Computed values

crystal, space group, system, functional, work function [eV]
(11-20)-oriented Zr2O surface, P-3m1, 4.9-Å-thick slab, HSE06, 3.1
(100)-oriented VPd surface, P4/nmm, 9.2-Å-thick slab, PBEsol, 4.3